[PBEsol] MnPd3S4 in P42/m, #84: cell volume per atom = 17.0 Å^3/atom
[HSE06] Sn2SiTeSe2S in Cm, #8: cell volume per atom = 32.3 Å^3/atom
[SevenNet-l3i5 (machine-learned potential)] RuCr3VMn3 in Pmmm, #47: cell volume per atom = 12.1 Å^3/atom
[r²SCAN] Ni2PtCo2 in I4/mmm, #139: cell volume per atom = 11.7 Å^3/atom
[r²SCAN] Ga4Cu4Y3 in Immm, #71: cell volume per atom = 17.9 Å^3/atom
[r²SCAN] Ru2TbP2 in I4/mmm, #139: cell volume per atom = 15.6 Å^3/atom
[r²SCAN] CsCaHClF in Pmmm: cell volume per atom = 24.1 Å^3/atom
[PET-OMat-S (machine-learned potential)] CoIr4 in I4/m, #87: cell volume per atom = 13.8 Å^3/atom
[HSE06] CoVTa in P4/nbm, #125: cell volume per atom = 13.8 Å^3/atom
[PBEsol] WSb2S in C2/m, #12: cell volume per atom = 23.3 Å^3/atom
[MACE-MPA-0 (machine-learned potential)] Cr7Nb in C2/m, #12: cell volume per atom = 12.7 Å^3/atom
[HSE06] Lu2YFr3S6 in C2/m, #12: cell volume per atom = 29.1 Å^3/atom
[PET-OMat-S (machine-learned potential)] Cr2CoSe4 in C2/m, #12: cell volume per atom = 18.2 Å^3/atom
[PET-OMat-S (machine-learned potential)] Zn3Al3As2PS3 in Cm: cell volume per atom = 21.5 Å^3/atom
[r2SCAN+rVV10] Mo2SSe3 in Pmn21: cell volume per atom = 20.0 Å^3/atom
[PBEsol] ordered Cu2CdSiTe1.5S2.5 in Pm, #6: cell volume per atom = 21.6 Å^3/atom
[r²SCAN] Ta3SrBa3NaO12 in R-3m, #166: cell volume per atom = 14.0 Å^3/atom
[PET-OMat-S (machine-learned potential)] Sn6AuNi in R-3, #148: cell volume per atom = 24.5 Å^3/atom
[SevenNet-0 (machine-learned potential)] ordered Cs0.5K0.5Te0.5Se0.5 in P3m1, #156: cell volume per atom = 45.7 Å^3/atom
[MACE-MPA-0 (machine-learned potential)] Ni2Mo3Ru3 in P4mm, #99: cell volume per atom = 13.8 Å^3/atom
[SevenNet-0 (machine-learned potential)] CrHf2B6 in P6/mmm, #191: cell volume per atom = 9.2 Å^3/atom
[r²SCAN] ordered Mo1.5W0.5OsTe4 in P1, #1: cell volume per atom = 26.0 Å^3/atom
[PBEsol] PbZr2Ba3O9 in P-3m1, #164: cell volume per atom = 14.9 Å^3/atom
[HSE06] ordered RbNa2As0.5P0.5 in Pmm2, #25: cell volume per atom = 30.9 Å^3/atom
[PET-OMat-S (machine-learned potential)] Co2Sc5 in C2/c, #15: cell volume per atom = 19.9 Å^3/atom
[rVV10] TlCaTeI in R3m, #160: cell volume per atom = 37.9 Å^3/atom
[MACE-MPA-0 (machine-learned potential)] ordered BaZnSe0.5S1.5 in Pm, #6: cell volume per atom = 34.1 Å^3/atom
[r²SCAN] SrTe (strontium monotelluride) in P63/mmc, #194: cell volume per atom = 38.2 Å^3/atom
[PBEsol] Cu6Ag2RhNi3 in I4mm, #107: cell volume per atom = 12.2 Å^3/atom
[PBEsol] Ba5Sb4 in Cmce, #64: cell volume per atom = 39.5 Å^3/atom
[MACE-MPA-0 (machine-learned potential)] Zn3CdHg2O6 in Cm: cell volume per atom = 13.6 Å^3/atom
[HSE06] Zn2Pb3S5 in C2/m, #12: cell volume per atom = 25.5 Å^3/atom